compound  space group  case  method  remark  result
RhPtCuAl3  Pmm2, #25  in the unit cell of NiPtCuAl3  BEEF-vdW  -  electronic density of states near the Fermi level (within about 0.2 eV) 0.522 states/eV per atom
NaBaCdP  P4/nmm, #129  -  DFT (PBEsol)  without LO-TO splitting  highest optical phonon frequency at Γ 205 cm^-1
CoCuAs  F-43m, #216  -  HSE06 hybrid DFT  doubtful: a missing or small moment may come from starting with too little spin, or none  electronic density of states near the Fermi level (within about 0.2 eV) 0.589 states/eV per atom
KNaTa2O6  Amm2, #38  biaxially strained by +3% in the (100) plane, cell otherwise fixed  DFT (PBEsol)  -  calculated bandgap 2.45 eV
Zr3TiSb2As2  P-3m1  P3m1 order with 5% unlike pairs  r2SCAN meta-GGA  doubtful: a label or description may not fit the structure that was computed  E_f -1.06 eV atom⁻¹
Cu2GeTe3  Imm2, #44  -  DFT (PBEsol)  -  cell volume per atom 26.2 Å³ per atom
Heusler VCo2Ga  -  -  DFT (PBEsol)  -  electronic density of states near the Fermi level (within about 0.4 eV) 0.722 states/eV per atom; electron spin polarization in an energy window around E_F 42.53 %; largest local magnetic moment (spin contribution) 0.896 Bohr magnetons
Si2H2Cl4  P21/c, #14  at 3 GPa  HSE06+D3  -  calculated bandgap 5.70 eV